{"formula": "ramsdellite TiO2", "sg": "Pnma", "case": "As substituting for O (site 1 of 2), 1 in 16", "xc": "GGA-PBEsol", "remark": "doubtful: the moment doesn't fit the electron count, so bands are partly filled on this k-mesh", "net spin moment of the cell [μB]": 0.750, "largest spin moment on one atom [μB]": 0.279}
{"formula": "SiC₂N₄", "sg": "Pn3̄m, #224", "case": "Mo_{Si} center, 1 of 8 replaced", "xc": "vdW-DF-C09", "net spin moment of the cell [μB]": 2, "largest spin moment on one atom [μB]": 1.114}
{"formula": "KLiS", "sg": "P63/mmc", "case": "Br substituting for S, 1 in 8", "xc": "r²SCAN", "remark": "doubtful", "net spin moment of the cell [μB]": 0.110, "largest spin moment on one atom [μB]": 0.004}
{"formula": "Ru₂Ir₉Co", "sg": "P4/mmm, #123", "case": "Ga_{Co} center, 1 of 4 replaced", "xc": "r²SCAN", "remark": "doubtful", "net spin moment of the cell [μB]": 6.692, "largest spin moment on one atom [μB]": 1.993}
{"formula": "CrPt₆In", "sg": "P4/mmm, #123", "case": "neutral Cᵢ center, 32 atoms/cell", "xc": "r²SCAN", "remark": "doubtful", "net spin moment of the cell [μB]": 11.78}
{"formula": "Ni8Al", "sg": "I4/mmm", "case": "neutral N interstitial, 27-atom cell", "xc": "HSE", "net spin moment of the cell [μB]": 16.84, "largest spin moment on one atom [μB]": 0.966}
{"formula": "CsCdN₃O₆", "sg": "R3, #146", "case": "neutral Nᵢ center, 33 atoms/cell", "xc": "r²SCAN", "net spin moment of the cell [μB]": 1, "largest spin moment on one atom [μB]": 0.203}
{"formula": "MnB₂TiO₆", "sg": "R3̄, #148", "case": "Al_{B} center, 25% Al doping", "xc": "r²SCAN+rVV10", "net spin moment of the cell [μB]": 10, "largest spin moment on one atom [μB]": 4.405}
{"formula": "YAgOSe", "sg": "R3̄m, #166", "case": "Cl_{Se} center, 1 of 8 replaced", "xc": "GGA-PBEsol", "remark": "doubtful: the moment doesn't fit the electron count, so bands are partly filled on this k-mesh", "net spin moment of the cell [μB]": 0.554, "largest spin moment on one atom [μB]": 0.036}
{"formula": "scheelite-type SrMoO₄", "sg": "I4₁/a, #88", "case": "Co_{Mo} center, 25% Co doping", "xc": "mBEEF", "net spin moment of the cell [μB]": 1, "largest spin moment on one atom [μB]": 0.419}
{"formula": "Cd2Hg2SeTe3", "sg": "Amm2", "case": "neutral Te-on-Cd antisite (next to 2 Se and 2 Te), 32-atom cell", "xc": "TPSS", "net spin moment of the cell [μB]": 2, "largest spin moment on one atom [μB]": 0.565}
{"formula": "CsMgTlCl6", "sg": "P312", "case": "Se substituting for Cl, 1 in 18", "xc": "AM05", "net spin moment of the cell [μB]": 1, "largest spin moment on one atom [μB]": 0.541}
{"formula": "Ra₂IrNiO₆", "sg": "Fm3̄m, #225", "case": "Au_{Ni} center, 1 of 4 replaced", "xc": "mBEEF", "remark": "doubtful: the moment doesn't fit the electron count, so bands are partly filled on this k-mesh", "net spin moment of the cell [μB]": 18.28, "largest spin moment on one atom [μB]": 1.710}
{"formula": "SiN₂", "sg": "Pa3̄, #205", "case": "Mo_{Si} center, 1 of 16 replaced", "xc": "GGA-PBEsol", "net spin moment of the cell [μB]": 2, "largest spin moment on one atom [μB]": 1.190}
{"formula": "Co₄Pt₅", "sg": "I4/mmm, #139", "case": "Au_{Pt} center (next to 8 Co and 4 Pt), 1 of 15 replaced", "xc": "SCAN+rVV10", "remark": "doubtful", "net spin moment of the cell [μB]": 29.4}
{"formula": "kesterite Cu2ZnGeS4", "sg": "I-4", "case": "Pd substituting for Cu (site 1 of 2), 1 in 8", "xc": "optB86b-vdW", "remark": "doubtful", "net spin moment of the cell [μB]": 0.334, "largest spin moment on one atom [μB]": 0.133}
{"formula": "Mg₂CuAs₂O₈", "sg": "P1̄, #2", "case": "neutral V_{O} center (site 4 of 4), 26 atoms/cell", "xc": "GGA-PBEsol", "net spin moment of the cell [μB]": 2, "largest spin moment on one atom [μB]": 0.614}
{"formula": "GeBi2Te4", "sg": "R-3m", "case": "Mo substituting for Bi, 1 in 8", "xc": "r²SCAN+rVV10", "net spin moment of the cell [μB]": 3, "largest spin moment on one atom [μB]": 2.438}
{"formula": "KB₂SbO₆", "sg": "R3̄, #148", "case": "neutral Cuᵢ center, 40 atoms/cell", "xc": "BLYP", "remark": "doubtful", "net spin moment of the cell [μB]": 0.000, "largest spin moment on one atom [μB]": 0.000}
{"formula": "Ti₂PtNiGe₂", "sg": "P4̄m2, #115", "case": "neutral Ge_{Ni} center, 24 atoms/cell", "xc": "r²SCAN+rVV10", "remark": "doubtful: the moment doesn't fit the electron count, so bands are partly filled on this k-mesh", "net spin moment of the cell [μB]": 3.357, "largest spin moment on one atom [μB]": 0.529}
{"formula": "Bi₂Sb₂Se₃Te₃", "case": "neutral Bi_{Te} center (3-fold site) in a sheet, 20 atoms/cell", "xc": "DFT-LDA", "remark": "doubtful: the moment doesn't fit the electron count, so bands are partly filled on this k-mesh", "net spin moment of the cell [μB]": 0.846, "largest spin moment on one atom [μB]": 0.241}
{"formula": "BaOsF₆", "sg": "R3̄m, #166", "case": "K_{Ba} center, 1 of 4 replaced", "xc": "HLE16", "net spin moment of the cell [μB]": 8.999, "largest spin moment on one atom [μB]": 1.874}
{"formula": "Ba₃Cr₂S₆", "sg": "R3̄c, #167", "case": "Sb_{S} center, 1 of 24 replaced", "xc": "r²SCAN+rVV10", "remark": "not the ground state", "net spin moment of the cell [μB]": 23, "largest spin moment on one atom [μB]": 2.979}
{"formula": "In₂Ga₆AsSe₇", "sg": "P1, #1", "case": "middle dopant–dopant configuration", "xc": "rVV10", "remark": "doubtful", "net spin moment of the cell [μB]": 0.107, "largest spin moment on one atom [μB]": 0.034}